{"formula": "In5P2As3 (100)", "sg": "I-4m2", "case": "8.5 Å thick", "xc": "LDA", "remark": "doubtful: it includes the strain energy of another functional's geometry", "surface energy γ [J/m²]": 0.7}
{"formula": "Pd2InAl", "sg": "P4/mmm", "case": "(110) surface, 13.0 Å film", "xc": "PBEsol", "surface energy γ [J/m²]": 1.2}
{"formula": "Ni2AuAgSn4 (010)", "sg": "C2/m", "case": "10.2 Å thick", "xc": "HSE06", "remark": "doubtful: it includes the strain energy of another functional's geometry", "surface energy γ [J/m²]": 1.0}
{"formula": "Rh2Ga2Ge (10-10)", "sg": "P-3m1", "case": "14.3 Å thick", "xc": "r2SCAN", "surface energy γ [J/m²]": 1.5}
{"formula": "WSb2S (010)", "sg": "C2/m", "case": "4.8 Å thick", "xc": "MACE-MPA-0 (machine-learned potential)", "surface energy γ [J/m²]": 0.6}
{"formula": "Mg3N2 (trimagnesium dinitride)", "sg": "R-3c", "case": "(11-20) surface plane, 10.8 Å thick", "xc": "r²SCAN+D3(BJ)", "surface energy γ [J/m²]": 2.0}
{"formula": "NiCuAl2 (110)", "sg": "Fm-3m", "case": "4.1 Å thick", "xc": "PET-OMat-S (machine-learned potential)", "surface energy γ [J/m²]": 1.3}
{"formula": "V4WRu", "sg": "Cmmm", "case": "(100) surface, 6.3 Å film", "xc": "r2SCAN", "surface energy γ [J/m²]": 3.2}
{"formula": "AgCdInS3 (010)", "sg": "Cm", "case": "6.1 Å thick", "xc": "PET-OMat-S (machine-learned potential)", "surface energy γ [J/m²]": 0.4}
{"formula": "PtAu5 (010)", "sg": "Cmmm", "case": "17.9 Å thick", "xc": "PBEsol", "surface energy γ [J/m²]": 1.3}
{"formula": "Al3AsSb2 (10-10)", "sg": "P63mc", "case": "3.7 Å thick", "xc": "LDA", "surface energy γ [J/m²]": 0.6}
{"formula": "VNbO4 (110)", "sg": "C2/m", "case": "3.7 Å thick", "xc": "HSE06", "surface energy γ [J/m²]": 0.7}
{"formula": "Y2SiSe (11-20)", "sg": "R-3m", "case": "10.1 Å thick", "xc": "SevenNet-0 (machine-learned potential)", "surface energy γ [J/m²]": 1.1}
{"formula": "HfTa3C2As2 (11-20)", "sg": "P3m1", "case": "5.0 Å thick", "xc": "rev-vdW-DF2", "remark": "doubtful: it includes the strain energy of another functional's geometry", "surface energy γ [J/m²]": 2.5}
{"formula": "NiAuSn4 (101)", "sg": "P4/mmm", "case": "14.9 Å thick", "xc": "PBEsol", "surface energy γ [J/m²]": 0.6}
{"formula": "CoPdSb2 (10-10)", "sg": "P-3m1", "case": "13.7 Å thick", "xc": "r2SCAN", "surface energy γ [J/m²]": 0.9}
{"formula": "HfTi2O (100)", "sg": "Cmmm", "case": "11.4 Å thick", "xc": "r2SCAN", "surface energy γ [J/m²]": 2.0}
{"formula": "Mg2CdZnO4 (100)", "sg": "I-42m", "case": "11.8 Å thick", "xc": "optB86b-vdW", "remark": "doubtful: it includes the strain energy of another functional's geometry", "surface energy γ [J/m²]": 2.5}
{"formula": "ScZr2In3 (100)", "sg": "Cmmm", "case": "8.8 Å thick", "xc": "vdW-DF-cx", "remark": "doubtful: it includes the strain energy of another functional's geometry", "surface energy γ [J/m²]": 1.4}
{"formula": "LaBS3 (100)", "sg": "P21/m", "case": "20.1 Å thick", "xc": "LAK", "remark": "doubtful: it includes the strain energy of another functional's geometry", "surface energy γ [J/m²]": 0.3}
{"formula": "Pt2Pd2Ni5 (001)", "sg": "C2/m", "case": "11.0 Å thick", "xc": "PBEsol", "surface energy γ [J/m²]": 2.0}
{"formula": "MgYRh4Sb2", "sg": "R-3m", "case": "(11-20) surface, 11.1 Å film", "xc": "LDA", "remark": "doubtful: it includes the strain energy of another functional's geometry", "surface energy γ [J/m²]": 1.4}
{"formula": "La5RuTe4 (001)", "sg": "I4/m", "case": "12.8 Å thick", "xc": "r2SCAN", "surface energy γ [J/m²]": 0.5}
{"formula": "TiNbMnRu (110)", "sg": "F-43m", "case": "8.6 Å thick", "xc": "PBEsol", "surface energy γ [J/m²]": 2.9}